DFT results

1. N4Ti5Zr3 [Imm2]: GGA-PBEsol volume 13.4 Å³/atom